Relaxed structures from a DFT study of BH3 adsorbed on Mo(110) precovered with 2.3 acac per nm²

They can include metastable forms and reference structures, such as a clean host or a free molecule. Learned potentials proposed many of the starting structures, and made any amorphous part.

A slab (BC20H31Mo100O8), relaxed in rev-vdW-DF2 with the first 50 atoms held:
160
Lattice="13.6343 0 0 -4.5448 12.8545 0 0 0 25" pbc="T T F"
Mo 0 0 6
Mo 2.727 0 6
Mo 5.454 0 6
Mo 8.181 0 6
Mo 10.907 0 6
Mo -0.909 2.571 6
Mo 1.818 2.571 6
Mo 4.545 2.571 6
Mo 7.272 2.571 6
Mo 9.998 2.571 6
Mo -1.818 5.142 6
Mo 0.909 5.142 6
Mo 3.636 5.142 6
Mo 6.363 5.142 6
Mo 9.089 5.142 6
Mo -2.727 7.713 6
Mo 0 7.713 6
Mo 2.727 7.713 6
Mo 5.454 7.713 6
Mo 8.181 7.713 6
Mo -3.636 10.284 6
Mo -0.909 10.284 6
Mo 1.818 10.284 6
Mo 4.545 10.284 6
Mo 7.272 10.284 6
Mo 0.909 1.286 8.226
Mo 3.636 1.286 8.226
Mo 6.363 1.286 8.226
Mo 9.089 1.286 8.226
Mo 11.816 1.286 8.226
Mo 0 3.856 8.226
Mo 2.727 3.856 8.226
Mo 5.454 3.856 8.226
Mo 8.181 3.856 8.226
Mo 10.907 3.856 8.226
Mo -0.909 6.427 8.226
Mo 1.818 6.427 8.226
Mo 4.545 6.427 8.226
Mo 7.272 6.427 8.226
Mo 9.999 6.427 8.226
Mo -1.818 8.998 8.226
Mo 0.909 8.998 8.226
Mo 3.636 8.998 8.226
Mo 6.363 8.998 8.226
Mo 9.089 8.998 8.226
Mo -2.727 11.569 8.226
Mo 0 11.569 8.226
Mo 2.727 11.569 8.226
Mo 5.454 11.569 8.226
Mo 8.181 11.569 8.226
Mo 13.626 0.003 10.421
Mo 10.032 2.6 10.423
Mo 3.652 5.139 10.442
Mo 6.381 5.14 10.428
Mo 0.921 5.162 10.414
Mo 5.438 7.703 10.448
Mo -3.63 10.324 10.43
Mo 1.841 10.288 10.442
Mo 0.918 12.832 10.404
Mo 6.355 12.836 10.446
Mo 2.729 0.019 10.453
Mo 8.161 0.004 10.479
Mo -0.909 2.573 10.48
Mo 1.798 2.595 10.473
Mo 4.55 2.584 10.461
Mo 7.271 2.563 10.483
Mo 9.128 5.138 10.46
Mo -1.79 5.16 10.475
Mo -0.017 7.712 10.511
Mo 2.723 7.725 10.464
Mo 8.188 7.706 10.469
Mo 10.892 7.706 10.478
Mo -0.912 10.256 10.485
Mo 4.547 10.28 10.452
Mo 7.267 10.271 10.472
Mo 3.649 1.254 12.531
Mo 9.127 1.269 12.617
Mo 11.801 1.266 12.611
Mo 8.13 3.742 12.616
Mo 2.695 3.818 12.626
Mo 4.659 6.314 12.604
Mo 1.871 6.404 12.592
Mo 7.264 6.429 12.6
Mo 6.315 8.914 12.649
Mo 9.091 8.978 12.643
Mo -2.778 11.536 12.64
Mo -0.041 11.532 12.591
Mo 8.162 11.537 12.635
Mo 5.425 11.552 12.583
Mo 0.82 1.185 12.65
Mo 6.201 1.187 12.67
Mo 5.474 3.793 12.703
Mo 0.026 3.945 12.695
Mo 10.91 3.851 12.657
Mo 9.953 6.307 12.694
Mo -0.862 6.503 12.667
Mo 3.573 8.986 12.67
Mo -1.896 9.055 12.662
Mo 2.797 11.583 12.656
Mo 0.971 9.057 12.753
O 2.344 2.159 14.023
O -0.728 8.138 14.131
O 6.719 10.653 14.071
B 3.313 7.254 14.175
O 7.074 0.14 14.299
O 11.367 2.592 14.322
O 8.633 6.438 14.34
O 5.786 2.559 14.356
O -2.227 10.461 14.361
C 0.108 2.615 14.458
C 1.463 3.204 14.524
H 4.327 6.537 14.527
C 7.894 8.692 14.476
C 8 10.165 14.537
C 8.259 0.827 14.626
C 8.229 2.308 14.58
C 7.021 3.191 14.605
C -1.137 3.369 14.634
H 2.256 6.678 14.559
C 9.019 7.759 14.632
H 3.453 8.436 14.623
C -1.032 11.152 14.624
H 0.056 1.509 14.719
C 0.195 10.338 14.66
H 6.882 8.274 14.757
C 0.288 8.872 14.799
H 9.056 2.728 15.166
H 1 10.822 15.228
H 2.508 0.002 15.504
H 4.645 11.954 15.532
H 3.072 4.175 15.598
H 6.11 4.851 15.643
H 8.338 11.993 15.629
C 9.034 0.17 15.743
H 11.262 4.769 15.691
H 10.784 7.1 15.669
C -1.182 12.194 15.711
C 2.036 3.839 15.77
C 6.938 4.138 15.782
C -1.396 4.274 15.815
C 9.974 7.833 15.798
C 8.464 10.908 15.769
H -0.276 12.816 15.78
H 10.015 0.648 15.871
H 7.867 4.715 15.889
H -0.633 5.058 15.902
H 10.436 8.825 15.874
H 0.863 7.183 16.001
H 9.527 10.718 15.954
H 1.445 4.715 16.064
C 0.725 8.268 16.098
H 1.674 8.709 16.431
H 2.037 3.113 16.603
H 8.472 0.256 16.693
H 6.757 3.562 16.709
H 9.441 7.607 16.741
H 7.875 10.595 16.651
H -1.347 11.703 16.69
H 12.219 3.691 16.756
H -0.039 8.457 16.875

A slab (BC20H31Mo100O8), relaxed in rev-vdW-DF2 with the first 50 atoms held:
160
Lattice="13.6343 0 0 -4.5448 12.8545 0 0 0 25" pbc="T T F"
Mo 0 0 6
Mo 2.727 0 6
Mo 5.454 0 6
Mo 8.181 0 6
Mo 10.907 0 6
Mo -0.909 2.571 6
Mo 1.818 2.571 6
Mo 4.545 2.571 6
Mo 7.272 2.571 6
Mo 9.998 2.571 6
Mo -1.818 5.142 6
Mo 0.909 5.142 6
Mo 3.636 5.142 6
Mo 6.363 5.142 6
Mo 9.089 5.142 6
Mo -2.727 7.713 6
Mo 0 7.713 6
Mo 2.727 7.713 6
Mo 5.454 7.713 6
Mo 8.181 7.713 6
Mo -3.636 10.284 6
Mo -0.909 10.284 6
Mo 1.818 10.284 6
Mo 4.545 10.284 6
Mo 7.272 10.284 6
Mo 0.909 1.286 8.226
Mo 3.636 1.286 8.226
Mo 6.363 1.286 8.226
Mo 9.089 1.286 8.226
Mo 11.816 1.286 8.226
Mo 0 3.856 8.226
Mo 2.727 3.856 8.226
Mo 5.454 3.856 8.226
Mo 8.181 3.856 8.226
Mo 10.907 3.856 8.226
Mo -0.909 6.427 8.226
Mo 1.818 6.427 8.226
Mo 4.545 6.427 8.226
Mo 7.272 6.427 8.226
Mo 9.999 6.427 8.226
Mo -1.818 8.998 8.226
Mo 0.909 8.998 8.226
Mo 3.636 8.998 8.226
Mo 6.363 8.998 8.226
Mo 9.089 8.998 8.226
Mo -2.727 11.569 8.226
Mo 0 11.569 8.226
Mo 2.727 11.569 8.226
Mo 5.454 11.569 8.226
Mo 8.181 11.569 8.226
Mo 13.626 0.003 10.421
Mo 10.032 2.6 10.424
Mo 3.652 5.139 10.442
Mo 6.381 5.14 10.427
Mo 0.921 5.162 10.414
Mo 5.438 7.703 10.448
Mo -3.631 10.324 10.43
Mo 1.841 10.288 10.442
Mo 0.918 12.832 10.404
Mo 6.354 12.836 10.447
Mo 2.728 0.02 10.453
Mo 8.16 0.004 10.48
Mo -0.909 2.573 10.48
Mo 1.798 2.595 10.473
Mo 4.549 2.584 10.461
Mo 7.27 2.563 10.483
Mo 9.127 5.138 10.46
Mo -1.791 5.16 10.475
Mo -0.017 7.712 10.511
Mo 2.723 7.725 10.465
Mo 8.187 7.706 10.47
Mo 10.892 7.706 10.478
Mo -0.912 10.256 10.485
Mo 4.546 10.28 10.452
Mo 7.266 10.271 10.471
Mo 3.648 1.254 12.531
Mo 9.125 1.271 12.618
Mo 11.801 1.266 12.61
Mo 8.129 3.743 12.616
Mo 2.694 3.819 12.625
Mo 4.658 6.314 12.605
Mo 1.87 6.404 12.592
Mo 7.263 6.429 12.6
Mo 6.314 8.915 12.649
Mo 9.091 8.978 12.644
Mo -2.778 11.536 12.64
Mo -0.042 11.532 12.59
Mo 8.161 11.537 12.634
Mo 5.424 11.552 12.583
Mo 0.819 1.185 12.65
Mo 6.201 1.187 12.669
Mo 5.473 3.794 12.703
Mo 0.026 3.945 12.695
Mo 10.909 3.851 12.656
Mo 9.953 6.307 12.694
Mo -0.862 6.504 12.666
Mo 3.573 8.986 12.67
Mo -1.897 9.054 12.662
Mo 2.797 11.583 12.657
Mo 0.97 9.057 12.753
O 2.343 2.159 14.023
O -0.727 8.139 14.13
O 6.718 10.652 14.071
B 3.312 7.256 14.174
O 7.074 0.142 14.299
O 11.366 2.591 14.321
O 8.632 6.438 14.34
O 5.781 2.557 14.355
O -2.231 10.459 14.362
C 0.107 2.615 14.457
C 1.463 3.202 14.524
H 4.326 6.54 14.528
C 7.894 8.692 14.477
C 7.999 10.165 14.537
C 8.257 0.831 14.628
C 8.225 2.312 14.58
C 7.014 3.192 14.604
C -1.137 3.368 14.635
H 2.254 6.681 14.559
C 9.018 7.759 14.633
H 3.45 8.438 14.622
C -1.038 11.152 14.622
H 0.056 1.507 14.716
C 0.193 10.34 14.656
H 6.88 8.275 14.755
C 0.286 8.874 14.799
H 9.05 2.735 15.167
H 0.995 10.826 15.226
H 2.504 -0.001 15.505
H 4.645 11.961 15.536
H 3.073 4.172 15.596
H 6.096 4.848 15.641
H 8.333 11.993 15.631
C 9.032 0.176 15.747
H 11.263 4.768 15.694
H 10.787 7.103 15.666
C -1.187 12.192 15.711
C 2.037 3.837 15.769
C 6.927 4.139 15.782
C -1.396 4.271 15.817
C 9.974 7.832 15.799
C 8.463 10.909 15.769
H -0.282 12.813 15.782
H 10.011 0.657 15.876
H 7.853 4.72 15.887
H -0.631 5.053 15.907
H 10.431 8.826 15.879
H 0.855 7.186 16.006
H 9.529 10.722 15.95
H 1.447 4.713 16.065
C 0.722 8.272 16.099
H 1.674 8.711 16.428
H 2.039 3.111 16.603
H 8.467 0.262 16.695
H 6.749 3.563 16.709
H 9.443 7.599 16.741
H 7.878 10.593 16.651
H -1.354 11.698 16.688
H 12.216 3.686 16.756
H -0.04 8.467 16.877

A slab (BC20H31Mo100O8), relaxed in rev-vdW-DF2 with the first 50 atoms held:
160
Lattice="13.6343 0 0 -4.5448 12.8545 0 0 0 25" pbc="T T F"
Mo 0 0 6
Mo 2.727 0 6
Mo 5.454 0 6
Mo 8.181 0 6
Mo 10.907 0 6
Mo -0.909 2.571 6
Mo 1.818 2.571 6
Mo 4.545 2.571 6
Mo 7.272 2.571 6
Mo 9.998 2.571 6
Mo -1.818 5.142 6
Mo 0.909 5.142 6
Mo 3.636 5.142 6
Mo 6.363 5.142 6
Mo 9.089 5.142 6
Mo -2.727 7.713 6
Mo 0 7.713 6
Mo 2.727 7.713 6
Mo 5.454 7.713 6
Mo 8.181 7.713 6
Mo -3.636 10.284 6
Mo -0.909 10.284 6
Mo 1.818 10.284 6
Mo 4.545 10.284 6
Mo 7.272 10.284 6
Mo 0.909 1.286 8.226
Mo 3.636 1.286 8.226
Mo 6.363 1.286 8.226
Mo 9.089 1.286 8.226
Mo 11.816 1.286 8.226
Mo 0 3.856 8.226
Mo 2.727 3.856 8.226
Mo 5.454 3.856 8.226
Mo 8.181 3.856 8.226
Mo 10.907 3.856 8.226
Mo -0.909 6.427 8.226
Mo 1.818 6.427 8.226
Mo 4.545 6.427 8.226
Mo 7.272 6.427 8.226
Mo 9.999 6.427 8.226
Mo -1.818 8.998 8.226
Mo 0.909 8.998 8.226
Mo 3.636 8.998 8.226
Mo 6.363 8.998 8.226
Mo 9.089 8.998 8.226
Mo -2.727 11.569 8.226
Mo 0 11.569 8.226
Mo 2.727 11.569 8.226
Mo 5.454 11.569 8.226
Mo 8.181 11.569 8.226
Mo 2.734 0.019 10.443
Mo 13.616 0.009 10.419
Mo 10.028 2.592 10.417
Mo 3.634 5.133 10.448
Mo 6.376 5.128 10.443
Mo 9.107 5.15 10.442
Mo 0.919 5.157 10.415
Mo 5.437 7.698 10.447
Mo -3.629 10.324 10.419
Mo 1.847 10.288 10.441
Mo 0.926 12.835 10.401
Mo 8.168 0.011 10.488
Mo -0.898 2.554 10.476
Mo 1.791 2.575 10.476
Mo 4.537 2.592 10.475
Mo 7.273 2.557 10.495
Mo -1.813 5.151 10.453
Mo -0.01 7.706 10.497
Mo 2.725 7.719 10.471
Mo 8.181 7.706 10.471
Mo 10.895 7.709 10.472
Mo -0.9 10.255 10.481
Mo 4.547 10.281 10.454
Mo 7.263 10.273 10.466
Mo 6.342 12.845 10.452
Mo 3.655 1.236 12.548
Mo 11.824 1.35 12.641
Mo 8.16 3.754 12.637
Mo 10.886 3.9 12.563
Mo -0.044 4 12.638
Mo 4.657 6.326 12.611
Mo 1.889 6.39 12.604
Mo 7.261 6.431 12.604
Mo 9.09 8.979 12.637
Mo -1.89 9.051 12.645
Mo -2.791 11.547 12.599
Mo -0.021 11.549 12.593
Mo 8.174 11.519 12.604
Mo 5.441 11.573 12.595
Mo 0.871 1.156 12.696
Mo 6.228 1.206 12.674
Mo 9.207 1.29 12.676
Mo 2.674 3.825 12.733
Mo 5.437 3.793 12.687
Mo 9.946 6.33 12.686
Mo -0.868 6.475 12.668
Mo 6.313 8.913 12.651
Mo 3.582 8.988 12.674
Mo 0.977 9.056 12.745
Mo 2.808 11.589 12.656
O 2.332 1.833 14.081
O -0.728 8.126 14.108
O 6.716 10.66 14.069
B 3.324 7.256 14.194
O 7.134 0.161 14.281
O -0.429 1.67 14.307
O 5.891 2.598 14.338
O 8.633 6.454 14.339
O -2.2 10.464 14.312
H 4.353 6.567 14.545
C 7.903 8.71 14.479
C 8.007 10.184 14.518
C 8.303 2.305 14.642
C 7.129 3.213 14.626
H 2.276 6.671 14.584
C 9.025 7.772 14.63
H 3.447 8.445 14.628
C 0.215 10.314 14.648
C -1.006 11.143 14.617
C 8.32 0.825 14.66
C -0.344 3.035 14.661
C 2.298 3.078 14.768
C 0.957 3.647 14.821
H 6.891 8.297 14.767
C 0.291 8.847 14.787
H 11.196 3.236 15.186
H 1.021 10.785 15.226
H 9.114 2.71 15.257
H 0.921 4.585 15.385
H 8.437 12.043 15.54
C 12.193 3.453 15.614
H 6.215 4.9 15.618
H 4.644 11.923 15.57
H -2.036 12.785 15.576
H 10.768 7.072 15.673
C 8.502 10.958 15.718
C 9.037 0.136 15.797
H 4.178 2.756 15.769
C 7.02 4.17 15.793
H -1.391 4.528 15.833
C 9.985 7.836 15.794
C -1.177 12.123 15.754
H 7.956 4.727 15.931
H 10.478 8.814 15.856
H 9.553 10.717 15.917
H -0.277 12.747 15.866
H 10.021 0.591 15.976
C 3.176 3.148 15.986
H 0.813 7.144 15.993
C 0.7 8.232 16.09
H 3.278 4.196 16.305
H 1.655 8.65 16.435
H 12.278 2.886 16.561
H 7.894 10.708 16.608
H 8.438 0.211 16.725
H 6.793 3.607 16.718
H 9.447 7.64 16.741
H -1.345 11.576 16.701
H 2.731 2.575 16.821
H -0.069 8.437 16.858
